We ran DFT-PBEsol on tetragonal PbSiP2 [I-42d] and found that its formation energy from the elements is 0.0 eV/atom.

When tetragonal MnCrAl6 [P4/mmm] is calculated with MACE-MPA-0 (machine-learned potential), the formation energy from the elements is -0.2 eV/atom.

We ran optB88-vdW on La2SnBr2 [R-3m] and found that its formation energy from the elements is -1.6 eV/atom.

When cubic Ca2C [Fm-3m] is calculated with WC, the formation energy from the elements is 0.3 eV/atom.

When rhombohedral Lu3IrO6 [R-3] is calculated with LAK (remark: doubtful: it includes the strain energy of another functional's geometry), the formation energy from the elements is -3.1 eV/atom.

When tetragonal Sr2Ag2PtO2Se2 [I4/mmm] is calculated with DFT-PBEsol, the formation energy from the elements is -1.2 eV/atom.

We ran DFT-PBEsol on orthorhombic PbZn2SnS4 [Pmmm] and found that its formation energy from the elements is -0.4 eV/atom.

When trigonal Sn3S2Te4 [P3m1] is calculated with rev-vdW-DF2, the formation energy from the elements is -0.2 eV/atom.

When tetragonal Na2MgSnS4 [I-42m] is calculated with DFT-PBEsol, the formation energy from the elements is -1.0 eV/atom.

When PbGe2SeTe2 [Cm] is calculated with PET-OMat-S (machine-learned potential), the formation energy from the elements is -0.2 eV/atom.

We ran hybrid DFT (HSE06) on hexagonal RbCsSc2S4 [P-6m2] and found that its formation energy from the elements is -1.9 eV/atom.

We ran TPSS on In2Ga2PSb3 [P-4m2] (remark: doubtful: it includes the strain energy of another functional's geometry) and found that its formation energy from the elements is -0.1 eV/atom.